First-principles data

When Ta on Zr's site in monoclinic ZrO2 (P21/c) (charge 0, spin 1/2, about C1 symmetry, nucleus: O with 1 Ta at 2.01 Å and 2 Zr at 2.10 to 2.16 Å, 2.01 Å from the atom with the most spin) is calculated with HSE06, the ¹⁷O A_iso is 4.59 MHz, the A_dip(¹⁷O) (A∥ = A_iso + 2A_dip) is -2.70 MHz, the ¹⁷O C_Q is -1.52 MHz, the η_EFG is 0.81, the site spin magnetisation (Voronoi-cell integration) is 0.027 electrons and the N_s↑ − N_s↓ in the atom's PAW sphere is -0.001 electrons. We ran DD-PBE0 on HSE06 geometries on F on O's site next to Fe on Ga's site in β-Ga2O3 (C2/m) (charge 0, spin 2, on the O site with 3 Ga at a mean 1.91 Å and the Ga site with 6 O at a mean 2.00 Å, about C1 symmetry, nucleus: O with 2 Ga at 1.81 to 1.82 Å and 1 Fe at 1.98 Å, 1.98 Å from the atom with the most spin) and found that its ¹⁷O A_iso is -12.2 MHz, its A_dip(¹⁷O) (A∥ = A_iso + 2A_dip) is -1.07 MHz, its ¹⁷O C_Q is 5.92 MHz and its site spin magnetisation (Voronoi-cell integration) is 0.061 electrons. When a nearest-neighbor Nb(Hf)–In(Hf) pair in m-hafnium oxide (charge +1, spin 1/2, about C1 symmetry, nucleus: O with 2 Hf at 2.14 to 2.23 Å and 1 In at 2.21 Å, with the most spin) is calculated with DD-PBE0 on HSE06 geometries, the ¹⁷O A_iso is -44.3 MHz, the A_dip(¹⁷O) (A∥ = A_iso + 2A_dip) is -122 MHz, the ¹⁷O C_Q is -13.9 MHz and the site spin magnetisation (Voronoi-cell integration) is 0.826 electrons. We ran PBEsol on HSE06 geometries on Pd(Al) in α-alumina (R-3c) (charge -2, spin 1/2, about C1 symmetry, nucleus: O with 3 Al at 1.75 to 1.87 Å and 1 Pd at 2.13 Å, 2.13 Å from the atom with the most spin) and found that its ¹⁷O A_iso is -6.65 MHz, its A_dip(¹⁷O) (A∥ = A_iso + 2A_dip) is -3.94 MHz, its ¹⁷O C_Q is 1.90 MHz and its site spin magnetisation (Voronoi-cell integration) is 0.020 electrons. When a nearest-neighbor Si(Hf)–Al(Si) pair in hafnium silicate (I41/amd) (charge -2, spin 1/2, about C1 symmetry, nucleus: O with 2 Si at 1.65 to 1.77 Å and 1 Hf at 2.25 Å, 1.77 Å from the atom with the most spin) is calculated with DD-PBE0 on HSE06 geometries, the ¹⁷O A_iso is -17.5 MHz, the A_dip(¹⁷O) (A∥ = A_iso + 2A_dip) is -5.87 MHz, the ¹⁷O C_Q is 4.08 MHz and the site spin magnetisation (Voronoi-cell integration) is 0.031 electrons. When Y(Zr) in ordered Hf0.5Zr0.5O2 (Pc) (polar orthorhombic phase, Hf and Zr in alternate (001) planes, charge 0, spin 1/2, about C1 symmetry, nucleus: O with 2 Hf at 2.08 to 2.12 Å and 1 Zr at 2.21 Å, 2.71 Å from the atom with the most spin) is calculated with HSE06 (remark: a lower, rearranged state exists), the ¹⁷O A_iso is -7.91 MHz, the A_dip(¹⁷O) (A∥ = A_iso + 2A_dip) is -8.77 MHz, the ¹⁷O C_Q is 0.87 MHz, the η_EFG is 0.62, the site spin magnetisation (Voronoi-cell integration) is 0.050 electrons and the N_s↑ − N_s↓ in the atom's PAW sphere is 0.001 electrons.